1. gaseous RuCp(allyl)⁺, doublet, cation of: (allyl)(cyclopentadienyl)ruthenium: ωB97X-D3(BJ) center-to-ligand d$_{min}$(Ru–C) 2.087 Å, center-to-ligand d$_{max}$(Ru–C) 2.251 Å, Cp-Ru-allyl angle 139 degrees
2. gaseous Ru(EtCp)⁻, triplet, anion of: (ethylcyclopentadienyl)ruthenium: ωB97X-D3(BJ) (remark: a ground state's spin is unsure) center-to-ligand d$_{min}$(Ru–C) 2.100 Å, center-to-ligand d$_{max}$(Ru–C) 2.188 Å
3. gaseous Ru(C6H6)(cod), cod: 1,5-cyclooctadiene: PBE0-D3(BJ) smallest Ru-C interatomic distance, central atom to ligand 2.129 Å, largest Ru-C separation between central Ru and a ligand C 2.249 Å, IAO net atomic charge on the central ruthenium atom 0.60 e, QTAIM atomic charge q(Ru) at the central atom 0.62 e
4. gaseous Ru(chd)(CO)3, chd: 1,3-cyclohexadiene: PBE0-D3(BJ) smallest Ru-C interatomic distance, central atom to ligand 1.906 Å, largest Ru-C separation between central Ru and a ligand C 2.203 Å, IAO net atomic charge on the central ruthenium atom 0.64 e, QTAIM atomic charge q(Ru) at the central atom 0.76 e
5. gaseous Ru(PhEt)(chd)⁻, doublet, anion of: (1,3-cyclohexadiene)(ethylbenzene)ruthenium: ωB97X-D3(BJ) (remark: the ion is at best metastable) center-to-ligand d$_{min}$(Ru–C) 2.092 Å, center-to-ligand d$_{max}$(Ru–C) 2.612 Å, PhEt-Ru-chd angle 176 degrees
6. gaseous Ru(CO)4(NCMe)⁺, doublet, cation of: (acetonitrile)tetracarbonylruthenium: ωB97X-D3(BJ) center-to-ligand d$_{min}$(Ru–C) 1.927 Å, center-to-ligand d$_{max}$(Ru–C) 1.991 Å, d(Ru–N) 2.092 Å, smallest angle between two Ru–C bonds at the same Ru atom 90 deg, largest C–Ru–C bond angle 169 deg, narrowest C–Ru–N angle 89 deg
7. gaseous RuEt(CO), name: carbonyl(ethyl)ruthenium: ωB97X-D3(BJ) center-to-ligand d$_{min}$(Ru–C) 1.825 Å, center-to-ligand d$_{max}$(Ru–C) 2.004 Å, angle subtended at Ru by two C atoms 100 deg
8. gaseous Ru(CO)3(tBu-dad)⁻, doublet, anion of: tricarbonyl(1,4-di-tert-butyl-1,4-diazabutadiene)ruthenium: ωB97X-D3(BJ) center-to-ligand d$_{min}$(Ru–C) 1.848 Å, center-to-ligand d$_{max}$(Ru–C) 1.885 Å, center-to-ligand d$_{min}$(Ru–N) 2.156 Å, center-to-ligand d$_{max}$(Ru–N) 2.215 Å, smallest angle between two Ru–C bonds at the same Ru atom 90 deg, largest C–Ru–C bond angle 123 deg
9. gaseous Ru(allyl)Br(CO)2⁻, doublet, anion of: (allyl)bromodicarbonylruthenium: ωB97X-D3(BJ) center-to-ligand d$_{min}$(Ru–C) 1.847 Å, center-to-ligand d$_{max}$(Ru–C) 2.260 Å, d(Ru–Br) 2.600 Å, narrowest Br–Ru–C angle 91 deg, maximum bond angle θ(Br-Ru-C) 152 deg, Br-Ru-allyl angle 97 degrees
10. gaseous Ru(CO)2(NH3)⁻, doublet, anion of: amminedicarbonylruthenium: ωB97X-D3(BJ) center-to-ligand d$_{min}$(Ru–C) 1.804 Å, center-to-ligand d$_{max}$(Ru–C) 1.815 Å, d(Ru–N) 2.228 Å, angle subtended at Ru by two C atoms 91 deg, narrowest C–Ru–N angle 99 deg, maximum bond angle θ(C-Ru-N) 170 deg
11. gaseous Ru(CO)3(thf), name: tricarbonyl(tetrahydrofuran)ruthenium: ωB97X-D3(BJ) center-to-ligand d$_{min}$(Ru–C) 1.839 Å, center-to-ligand d$_{max}$(Ru–C) 1.907 Å, r(Ru-O) (center to ligand) 2.159 Å, smallest angle between two Ru–C bonds at the same Ru atom 89 deg, largest C–Ru–C bond angle 139 deg, narrowest C–Ru–O angle 94 deg
12. gaseous Ru(CO)3⁻, doublet, anion of: tricarbonylruthenium: ωB97X-D3(BJ) center-to-ligand d$_{min}$(Ru–C) 1.834 Å, center-to-ligand d$_{max}$(Ru–C) 1.882 Å, smallest angle between two Ru–C bonds at the same Ru atom 96 deg, largest C–Ru–C bond angle 132 deg
13. gaseous Ru(C2H4)(CO)4, name: tetracarbonyl(ethylene)ruthenium: ωB97X-D3(BJ) center-to-ligand d$_{min}$(Ru–C) 1.942 Å, center-to-ligand d$_{max}$(Ru–C) 2.193 Å, smallest angle between two Ru–C bonds at the same Ru atom 92 deg, largest C–Ru–C bond angle 173 deg, smallest C-Ru-C2H4 angle 87 degrees, largest C-Ru-C2H4 angle 126 degrees
14. gaseous RuCp(allyl)(CO), name: (allyl)(carbonyl)(cyclopentadienyl)ruthenium: ωB97X-D3(BJ) center-to-ligand d$_{min}$(Ru–C) 1.858 Å, center-to-ligand d$_{max}$(Ru–C) 2.233 Å, C–Ru–Cp bond angle 127 deg, C-Ru-allyl angle 93 degrees, Cp-Ru-allyl angle 140 degrees
15. gaseous Ru(allyl)(cod)⁺, singlet, cation of: (allyl)(1,5-cyclooctadiene)ruthenium: ωB97X-D3(BJ) center-to-ligand d$_{min}$(Ru–C) 2.067 Å, center-to-ligand d$_{max}$(Ru–C) 2.228 Å, allyl-Ru-cod angle 137 degrees